Computed values

When the (100) orthorhombic IrGe surface (Pnma) (d_slab = 8.3 Å) is calculated with HISS+SOC, the density of states within about 0.2 eV of the Fermi level is 0.369 states/eV per atom.
When O-site Br (site 3 of 5) in triclinic K₂MgH₄Cr₂O₁₀ (P1̄) (1/20 substitution) is calculated with DFT (PBEsol), the substitution energy is 2.51 eV.
When a neutral Si monovacancy in tetragonal palladium silicide (Pd₂Si) (P4/nmm) (24-atom simulation cell) is calculated with TASK, the density of states within about 0.4 eV of the Fermi level is 0.268 states/eV per atom.
We ran HSEsol on the (101) surface of SrMnSb2 (P4/nmm) (4.1 Å film) (remark: not the ground state) and found that its density of states within about 0.2 eV of the Fermi level is 0.340 states/eV per atom, its spin polarisation near the Fermi level is -68.74 % and its largest spin moment on one atom is 4.404 μB.